DFT results

Au7Ir [No. 225] was studied in r²SCAN, where its density equals 19.14 g/cm³, its energy above competing phases equals 176 meV/atom, its cohesive energy equals 3.71 eV/atom and its states at Fermi level equals 0.59 per eV per atom. Within r²SCAN, Zn2MgS3 [No. 9] is found to have a density of 3.38 g/cm³, an energy above competing phases of 19 meV/atom and a cohesive energy of 3.43 eV/atom.